First-principles data

When CaYZn4 (121) (Imm2) is calculated with DFT-r2SCAN, the surface energy is 1.0 J/m². We ran band alignment (HSE06, as a correction to r2SCAN+rVV10) on MoS4W (100) (Amm2) and found that its limiting barrier from rutile TiO2 by HSE06 is -2.69 eV, its barrier for holes from rutile TiO2 by HSE06 is -2.69 eV and its barrier for electrons from rutile TiO2 by HSE06 at the most stable face is 0.77 eV.